When R-3 Mo3Te4(10-11) on P-3m1 TiSe2(0001) is calculated with r2SCAN+rVV10, the work of separation (WoS) is 0.30 J/m2, the shortest interatomic distance across the interface is 3.30 Å and the junction contact potential is -0.44 eV.
We ran r2SCAN+rVV10 on Fm-3m CaS(100) on P63/mmc InSe(0001) and found that its work of separation (WoS) is 0.27 J/m2, its shortest interatomic distance across the interface is 3.40 Å and its dipole-induced potential shift at the interface is -0.19 eV.
When an Ag(001) coating on TiAl-terminated Ti<sub>3</sub>AlC(001) (antiperovskite type) is calculated with r2SCAN+rVV10, the interfacial cleavage energy is 2.34 J/m2, the interfacial work of adhesion (bounded above by 2γ of the metal) is 2.34 J/m2, the Young–Dupré contact angle is 36 deg and the equilibrium interfacial distance d<sub>0</sub> is 2.19 Å.
We ran r2SCAN+rVV10 on tetragonal WSi<sub>2</sub>(110) with a cubic ZrRu(111) overlayer and found that its work of separation (WoS) is 4.90 J/m2, its shortest interatomic distance across the interface is 2.37 Å and its junction contact potential is -0.25 eV.
When a CuAu(101) coating on CaMoO<sub>4</sub>(112) (scheelite type) is calculated with r2SCAN+rVV10 (remark: this method failed a lab check: a work of adhesion's change between two substrates), the interfacial cleavage energy is 0.58 J/m2, the interfacial work of adhesion (bounded above by 2γ of the metal) is 0.58 J/m2 and the Young–Dupré contact angle is 126 deg.
We ran r2SCAN+rVV10 on P42/mnm IrO2(101) on Fm-3m GeTe(110) (remark: this method failed a lab check: work of separation) and found that its work of separation (WoS) is 1.67 J/m2.
We ran r2SCAN+rVV10 on monoclinic ZrO<sub>2</sub>(110) with a triclinic Mg<sub>2</sub>V<sub>2</sub>O<sub>7</sub>(001) overlayer and found that its work of separation (WoS) is 1.52 J/m2, its shortest interatomic distance across the interface is 1.96 Å and its dipole-induced potential shift at the interface is -0.13 eV.
We ran r2SCAN+rVV10 on cubic PbS(100) with a hexagonal NbN(10-10) overlayer (remark: this method failed a lab check: work of separation) and found that its work of separation (WoS) is 0.76 J/m2.
When Pmc21 AlGaN2(010) [wurtzite (10-10)] on C2/m HgCdO2(100) is calculated with r2SCAN+rVV10, the work of separation (WoS) is 1.01 J/m2, the shortest interatomic distance across the interface is 1.92 Å and the dipole-induced potential shift at the interface is 0.29 eV.
We ran r2SCAN+rVV10 on rhombohedral Bi<sub>2</sub>Te<sub>3</sub>(0001) with a cubic ZnS(110) overlayer and found that its work of separation (WoS) is 0.26 J/m2, its shortest interatomic distance across the interface is 3.21 Å and its dipole-induced potential shift at the interface is 0.35 eV.
When F-43m BN(110) on Fm-3m SrS(100) is calculated with r2SCAN+rVV10, the work of separation (WoS) is 0.34 J/m2, the shortest interatomic distance across the interface is 3.11 Å and the dipole-induced potential shift at the interface is 0.26 eV.
We ran r2SCAN+rVV10 on monoclinic HfS<sub>3</sub>(001) with an orthorhombic FeAl<sub>6</sub>(100) overlayer (remark: this method failed a lab check: work of separation) and found that its work of separation (WoS) is 1.31 J/m2.
When the VAgP<sub>2</sub>Se<sub>6</sub> homobilayer is calculated with r2SCAN+rVV10 (remark: this method failed a lab check: work of separation), the reversible work of separation per unit interface area is 0.262 J/m2.
When hexagonal CuAlO<sub>2</sub>(10-10) with a tetragonal W<sub>2</sub>B(001) overlayer is calculated with r2SCAN+rVV10 (remark: this method failed a lab check: work of separation), the work of separation (WoS) is 2.37 J/m2.
When rhombohedral RbTbSe<sub>2</sub>(0001) with a wurtzite-stannite Cu<sub>2</sub>MgSiS<sub>4</sub>(010) overlayer is calculated with r2SCAN+rVV10, the work of separation (WoS) is 0.19 J/m2, the shortest interatomic distance across the interface is 3.38 Å and the dipole-induced potential shift at the interface is 1.18 eV.
We ran r2SCAN+rVV10 on rhombohedral NaYS<sub>2</sub>(0001) with a tetragonal CdSiAs<sub>2</sub>(110) overlayer and found that its work of separation (WoS) is 0.28 J/m2, its shortest interatomic distance across the interface is 2.64 Å and its dipole-induced potential shift at the interface is 1.59 eV.